Simulation summary

SrRuIrGa2 (I-4m2), neutral Ru-on-Ir antisite, 25-atom cell, from the pure elements by r2SCAN meta-GGA => formation energy 1.12 eV
La5InTe4 (I4/m), selenium-on-tellurium substitution, substitution level 1/16 by r2SCAN meta-GGA => cell length a 10.30 Å, c lattice constant 6.494 Å, avg. dopant–NN distance (6 neighbors) 3.156 Å, change in average atomic volume -0.848 %
MgCdZn8Te10 (P1), neutral tellurium vacancy (site 7 of 10), 40 atoms per supercell by r2SCAN meta-GGA => mean radial displacement of the defect's first coordination shell (positive outward) -0.078 Å, displacement d_max of the most displaced host atom 1.055 Å
Sc2InSe (R-3m), germanium-on-indium substitution, substitution level 1/7 by DFT (PBEsol) => DOS within ~0.4 eV of EF 0.468 states/eV per atom
TiNb, thin (110)-oriented layer, ~10 Å thick, outermost Nb replaced by Ta by rev-vdW-DF2 => theoretical electronic band gap 0.00 eV
CsKCd2Sb2 (P-3m1), silver-on-cadmium substitution, substitution level 1/8 by mBEEF (remark: doubtful) => net spin magnetisation per cell 0.355 Bohr magnetons, largest local magnetic moment (spin contribution) 0.033 Bohr magnetons
Mn2Fe5(010) (P-1), film thickness 10.6 Å by r2SCAN meta-GGA => γ_surf 2.04 J/m²
Ca3TeC3 (P-6m2) by r2SCAN meta-GGA => strong-absorption onset (α = 10 μm⁻¹) 2.229 eV, optical reflectance for 589 nm light 28.15 %, refractive index at a wavelength of 589 nm 3.257, refractive index at a wavelength of 193 nm 1.842, imaginary refractive index (193 nm) 1.731
RbWCl6 (R-3m) by r2SCAN meta-GGA => DOS within ~0.2 eV of EF 1.325 states/eV per atom
W2GeSi3(010) (Immm), film thickness 7.9 Å by r2SCAN meta-GGA => work function φ 4.48 eV
CaCuBi (Pnma) by HSE06 hybrid DFT (remark: doubtful: it relaxed to a cell whose proportions differ from the given one's by over 8%) => theoretical energy gap between occupied and unoccupied states 0.076 eV
Au2In2SnBi (R3m) by DFT (PBEsol) => minimum optical phonon frequency ω_min at the Γ point (imaginary modes negative) 31.79 cm⁻¹